compound & symmetry & system & method & remark & substitution energy E$_{sub}$ [eV] \\
\hline
Hf3AlN & Cmcm & W substituting for Hf (15-fold site), 1 in 18 & DFT-PBEsol & - & 1.47 \\
RuSn$_2$ & I4/mcm, no. 140 & In substitutional on Ru (In$_{\mathrm{Ru}}$), 1 out of 8 & DFT-r2SCAN & - & 0.51 \\
Ba$_2$ZnSn & P2$_1$/m, no. 11 & Sb substitutional on Sn (Sb$_{\mathrm{Sn}}$), 1 out of 8 & SOGGA11 & doubtful: it includes the strain energy of another functional's geometry & -0.61 \\
Mg$_3$Nb$_6$O$_{11}$ & P-3m1, no. 164 & Br substitutional on O (Br$_{\mathrm{O}}$) (next to 1 Mg and 3 Nb), 1 out of 22 & optB86b-vdW & doubtful: it includes the strain energy of another functional's geometry & 3.71 \\
ordered Hf$_{0.75}$Ti$_{0.25}$SSe & P-3m1, no. 164 & Br substitutional on S (Br$_{\mathrm{S}}$) (site 2 of 2), 1 out of 12 & PET-MAD-S 1.6+D3(BJ) (machine-learned potential) & - & 0.13 \\
6H-barium ruthenium trioxide & P6$_3$/mmc, no. 194 & Sr substitutional on Ba (Sr$_{\mathrm{Ba}}$) (site 1 of 2), 1 out of 6 & mBEEF & doubtful: it includes the strain energy of another functional's geometry & 0.12 \\
ordered Ba$_{0.5}$Sr$_{0.5}$SnSe$_2$ & P2/m, no. 10 & Ge substitutional on Sn (Ge$_{\mathrm{Sn}}$) (site 1 of 2), 1 out of 8 & DFT-HSE06 & doubtful: it includes the strain energy of another functional's geometry & 0.61 \\
SbTe & P-3m1, no. 164 & Mn substitutional on Sb (Mn$_{\mathrm{Sb}}$) (site 1 of 3), 1 out of 18 & HSE06+D3(BJ) & doubtful & -1.35 \\
A15 Nb$_3$Pt & - & Zn substitutional on Nb (Zn$_{\mathrm{Nb}}$), 1 out of 24 & DFT-r2SCAN & - & 0.25 \\
ordered Sr$_{0.25}$Ca$_{0.75}$HfO$_3$ & Pm, no. 6 & Ba substitutional on Ca (Ba$_{\mathrm{Ca}}$) (site 2 of 3), 1 out of 6 & DFT-r2SCAN & - & 0.62 \\
Hf3Zr4TaN8 & R-3m & Sc substituting for Zr (site 1 of 2), 1 in 8 & PET-OMAD-S (machine-learned potential) & - & -0.72 \\
Hf$_2$CSn & R-3m, no. 166 & Y substitutional on Hf (Y$_{\mathrm{Hf}}$), 1 out of 14 & MACE-MPA-0 (machine-learned potential) & - & 0.80 \\
delta-lithium aluminium oxide & - & Zn substitutional on Al (Zn$_{\mathrm{Al}}$), 1 out of 10 & DFT-HSE06 & - & 6.82 \\
Nb$_3$Al$_2$C & P4$_1$32, no. 213 & Cr substitutional on Nb (Cr$_{\mathrm{Nb}}$), 1 out of 24 & DFT-PBEsol & doubtful & 1.24 \\
TiMo$_3$Ga$_2$C$_2$ & P3m1, no. 156 & Mn substitutional on Mo (Mn$_{\mathrm{Mo}}$) (site 2 of 3), 1 out of 12 & DFT-HSE06 & doubtful & 0.05 \\
Ag$_5$InSn & C2/c, no. 15 & Hg substitutional on In (Hg$_{\mathrm{In}}$), 1 out of 4 & revTPSS & doubtful: it includes the strain energy of another functional's geometry & 0.20 \\
D022 NbPd3 & I4/mmm & Pb substituting for Nb, 1 in 9 & r²SCAN-L & doubtful: it includes the strain energy of another functional's geometry & 0.75 \\
CoI2O6 & P21 & P substituting for O (site 1 of 6), 1 in 24 & DFT-PBEsol & - & 3.28 \\
Li3SrNb4O12 & Im-3 & S substituting for O, 1 in 24 & DFT-HSE06 & - & 3.93 \\
In$_3$PAs$_2$ & Pm, no. 6 & Ge substitutional on P (Ge$_{\mathrm{P}}$) (site 1 of 2), 1 out of 4 & DFT-PBEsol & - & 1.18 \\
LaAg$_9$Zn$_3$ & P-1, no. 2 & Mg substitutional on Ag (Mg$_{\mathrm{Ag}}$) (10-fold site), 1 out of 18 & DFT-r2SCAN & - & -0.23 \\
Cu$_2$SiSe$_3$ & Cmc2$_1$, no. 36 & Bi substitutional on Si (Bi$_{\mathrm{Si}}$), 1 out of 6 & DFT-r2SCAN & - & 1.21 \\
ordered Cs$_{1.5}$Rb$_{0.5}$HgSn & Pm, no. 6 & Ba substitutional on Rb (Ba$_{\mathrm{Rb}}$), 1 out of 4 & vdW-DF-C09 & doubtful: it includes the strain energy of another functional's geometry & -0.39 \\
Ga2SnBi2 & I4/mmm & Ag substituting for Bi, 1 in 10 & DFT-r2SCAN & doubtful: it includes the strain energy of another functional's geometry & 0.06 \\